formula	case	functional	remark	imaginary wavenumber of the transition state (lower limit) [cm⁻¹]
(101) surface of α-cristobalite SiO2 with 4.9 Q³ silanols per nm²	reaction In-O-H* + SiMe3(NMe2) → In-O-SiMe3* + HNMe2 (next cycle's ligand exchange; following O-H* + InMe3 → O-InMe2* + CH4 and then O-InMe2* + H2O → O-InMe(OH)* + CH4 and then O-InMe(OH)* + H2O → O-In(OH)2* + CH4; the grafted In is bonded to one O and one OH of the surface), 1.63 nm² cell	r2SCAN+rVV10	the saddle covers only a later part of the step; the starting surface has a lower form; so low a frequency is only rough	136